Task: estimate the PET-OMat-S (machine-learned potential) result for Pt-site Ga (GaPt) in NiPtIrHf (space group Pmmm) (site fraction 1/8).
Answer: substitution energy 0.5 eV

Task: estimate the DFT (PBEsol) result for the (100) surface of Y4CoAg (space group C2/c) (8.1 Å film) (remark: doubtful: the cells may differ in a second way, such as a distortion that only some of them made, so their differences needn't come from the stated change).
Answer: surface energy 1.1 J/m²

Task: estimate the HSE06 hybrid DFT result for Ti₆NO (101̄0) (space group P3̄1c) (thickness t = 8.9 Å).
Answer: work function 3.2 eV

Q: What does HSE06 hybrid DFT give for InAgCa₂ (001) (space group Pmma) (thickness t = 10.5 Å) (remark: doubtful: it includes the strain energy of another functional's geometry)?
A: The surface energy is 0.7 J/m².

Q: What does ωB97X give for neutral W on the S site (WS) (site 1 of 5) in Mo₂WS₅Te (space group P3m1) (calculated in a cell of 63 atoms) (remark: doubtful)?
A: The calculated widest gap near the Fermi level is 3.000 eV and the calculated gap between filled and empty levels is 3.000 eV.

Q: What does SOGGA give for Al₄Ni₂IrRu (112̄0) (space group R3̄m) (thickness t = 10.4 Å) (remark: doubtful: it includes the strain energy of another functional's geometry)?
A: The surface energy is 2.0 J/m².

Task: estimate the r²SCAN+rVV10 result for a neutral vacant S site (VS) (site 7 of 8) in MoNb₂SnS₈ (space group P3m1) (36-atom host supercell, chemical potentials taken from the elemental phases).
Answer: defect formation energy 3.3 eV

Q: What does PET-OMat-S (machine-learned potential) give for Pt₄SrSb₄P₂ (space group Cc)?
A: The shear modulus (Hill average) is 39.69 GPa, the Young's modulus (Hill average) is 105.3 GPa, the highest zone-centre vibration of the computed cell is 335.4 cm⁻¹, the energy of mixing from SrPt4Sb6 and SrPt4P6 in the C2/c structure is 44.41 meV/atom, the Poisson's ratio (Hill average) is 0.326 and the longitudinal speed of sound in a polycrystal is 4.023 km/s.

Task: estimate the DFT-LDA result for a neutral vacant As site (VAs) (site 2 of 3) in Al₇InP₅As₃ (space group Cm) (calculated in a cell of 32 atoms) (remark: doubtful).
Answer: net spin moment of the cell 0.001 μB and largest spin moment on one atom 0.000 μB

Task: estimate the TM result for neutral Zr on the Hf site (ZrHf) in ordered Hf₀.₇₅Zr₀.₂₅C (space group Pm3̄m) (64-atom host supercell, chemical potentials taken from the elemental phases) (remark: doubtful: it includes the strain energy of another functional's geometry).
Answer: defect formation energy 0.2 eV

Q: What does HSE06 hybrid DFT give for NiPtFe₂ (101̄0) (space group R3̄m) (thickness t = 4.5 Å)?
A: The density of states within about 0.2 eV of the Fermi level is 0.303 states/eV per atom, the spin polarisation near the Fermi level is -4.97 % and the largest spin moment on one atom is 3.494 μB.

Q: What does r2SCAN meta-GGA give for Sr2GaGeN (space group P21/m)?
A: The bulk modulus is 53 GPa.

Task: estimate the r2SCAN meta-GGA result for NiMgF₅ (space group C2/c) (remark: not the ground state).
Answer: lattice constant a 8.327 Å, lattice constant b 5.879 Å and lattice constant c 7.391 Å

Task: estimate the DFT (PBEsol) result for Ge-site Sn (SnGe) in Ir₄La₂GeAs₃ (space group P4̄m2) (site fraction 1/4).
Answer: substitution energy 0.9 eV

Task: estimate the r2SCAN meta-GGA result for InZnRhSr (space group R3m).
Answer: lattice constant a 4.410 Å and lattice constant c 17.34 Å

Task: estimate the DFT (PBEsol) result for the (110) surface of Y4AuAl3 (space group P4/mmm) (12.6 Å film).
Answer: surface energy 1.2 J/m²

Q: What does v2-sregTM give for the (110) surface of LaScZn2 (space group P4/mmm) (9.7 Å film)?
A: The work function is 3.4 eV.

Task: estimate the r2SCAN meta-GGA result for Ga₃Se₄ (space group P4̄3m).
Answer: density of states within about 0.4 eV of the Fermi level 0.374 states/eV per atom

Q: What does r²SCAN+rVV10 give for In substituting for Al (site 2 of 2) in Ga2AlN3 (space group Pm) (1 in 8)?
A: The substitution energy is 3.4 eV.

Q: What does PET-OMat-S (machine-learned potential) give for Co₂HfP₂ (space group P3̄m1)?
A: The shear modulus (Hill average) is 75.88 GPa, the Young's modulus (Hill average) is 199.2 GPa, the elastic constant C11 is 260.8 GPa, the elastic constant C12 is 129.1 GPa, the elastic constant C13 is 135.8 GPa and the elastic constant C33 is 271.6 GPa.

Task: estimate the r²SCAN+D3(BJ) result for Ba-site Sr (SrBa) in BaLiAs (space group P6̄m2) (site fraction 1/8).
Answer: calculated widest gap near the Fermi level 1.006 eV and calculated gap between filled and empty levels 1.006 eV

Q: What does B3PW91 give for Li substituting for Zn (site 3 of 3) in MgZn3S3Te (space group Pm) (8.33% Li)?
A: The calculated widest gap near the Fermi level is 1.857 eV and the calculated gap between filled and empty levels is 0.000 eV.

Q: What does PET-OMat-S (machine-learned potential) give for NiCu4 (space group I4/mmm)?
A: The shear modulus (Hill average) is 57.26 GPa, the Young's modulus (Hill average) is 153.0 GPa, the elastic constant C11 is 247.0 GPa, the elastic constant C12 is 78.78 GPa, the elastic constant C13 is 138.2 GPa and the elastic constant C33 is 191.1 GPa.

Task: estimate the r²SCAN+SOC result for Ti-site Ta (TaTi) in HfGa2-type Al₂Ti (site fraction 1/8).
Answer: density of states within about 0.4 eV of the Fermi level 0.428 states/eV per atom